Computed values

With r2SCAN, we obtain for Al diffusion along the Σ17 (530)[001] symmetric tilt grain boundary in bcc Mo (remark: this method missed its lab check; may depend on the cell's width) an activation energy difference relative to bulk diffusion, along the easiest direction of -1.94 eV and an effective boundary activation energy with segregation, Q$_{gb}$ + E$_{seg}$, minus the bulk activation energy (lowest-Q direction) of -2.09 eV.